DFT results

| compound | case | method | bond length N-Be (at the defect, 64-site cell, one k-point) [Å] |
|---|---|---|---|
| GaAs | pair made of Be at the Ga position and N at the As position, charge -1, C3v symmetry | PBEsol at r2SCAN's lattice | 1.768 |